DFT results

triclinic CuNa₂O₄Ti [P1̄] by derived from displacements and Berry phases for the dielectric response (r2SCAN) -> lowest IR-active phonon frequency 140 cm-1